1. bare ($\bar{1}$11) surface of monoclinic ZrO$_2$, etch step CH3F(g) → CH3 (on 1 O) + F (on 1 Zr) (CH3F breaking its C-F bond), 1.33 nm² cell: r²SCAN+rVV10 transition-state Bader charge of the reacting Zr atom 2.71 e, transition-state Bader charge of the reacting O atom -1.19 e, transition-state Bader charge of the reacting C atom 0.17 e, transition-state Bader charge of the reacting F atom -0.68 e
2. α-cristobalite SiO2(101) with 4.9 single silanols per nm², reaction O-Zr(C5H5)(NMe2)2* + H2O + H2O → O-Zr(C5H5)(NMe2)(OH)* + HNMe2 + H2O (co-reactant's ligand exchange; following O-H* + ZrCp(NMe2)3 → O-Zr(C5H5)(NMe2)2* + HNMe2; the grafted Zr is bonded to one O of the surface), 1.63 nm² cell: r²SCAN+rVV10 transition-state Bader charge of the reacting Zr atom 2.44 e, transition-state Bader charge of the reacting N atom -1.21 e
3. β-ZrF4(100), ligand transfer F* + HI → I* + HF, which hands I to a top Zr atom (originally bonded to 6 F), 1.54 nm² cell: r²SCAN+rVV10 transition-state Bader charge of the reacting Zr atom 2.84 e, transition-state Bader charge of the reacting F atom -0.69 e, transition-state Bader charge of the reacting H atom 0.34 e, transition-state Bader charge of the reacting I atom -0.25 e